Calculated properties

Crystal, Space group, Functional, Remark, Result
LiMn4Zn4Ge4, Imm2, r2SCAN, the magnetic order is undecided, maximum magnetic moment on an individual atom 3.38 Bohr magnetons; spontaneous magnetization 0.00 T; spin polarization ratio at the Fermi energy (absolute value) 0.0 %; energy of the lowest non-ferromagnetic order relative to the ferromagnetic state -2.2 meV per magnetic atom
BF3, P212121, HSE06, -, calculated minimum direct energy gap 11.00 eV